First-principles data

When tetragonal MgCdSi2P4 (No. 82) is calculated with PET-OMAD-S (machine-learned potential), the shear modulus (Hill average) is 29.06 GPa, the Young's modulus (Hill average) is 77.53 GPa, the elastic constant C11 is 111.8 GPa, the elastic constant C12 is 57.29 GPa, the elastic constant C13 is 69.43 GPa and the elastic constant C33 is 86.66 GPa.